Computed values

With DFT-r2SCAN, we obtain for Ta₃VW₂N₆ in Pmm2, #25 ((001) biaxial strain, ε = -1.5%) a volume of 10 Å³/atom.

With PBE+D3(BJ), we obtain for ordered MoS₁.₅Se₀.₅ in P3m1, #156 a lowest optical phonon at the zone centre (negative if imaginary) of 34.71 cm⁻¹, a mean electronic relative permittivity of 13.28 and a long-wavelength refractive index (mean over directions) of 3.644.

In the lab, unstrained BiOI (P4/nmm) shows a smallest direct gap of 1.94 eV (298 K, optical absorption). Calculations on tetragonal bismuth oxide iodide in P4/nmm, #129 (ε_biax = +1.6% in the (001) plane, all other strains zero) with HSE06@PBE yield a calculated smallest direct gap of 2.382 eV.

Calculations on Fe₃Ga₃N₄Cl₄ in Imm2, #44 (ε_biax = +2.4% in the (001) plane, all other strains zero) with MACE-MPA-0 (machine-learned potential) yield an energy relative to the unstrained cell of 9.877 meV/atom and a mean in-plane stress, positive in tension of 4.096 GPa.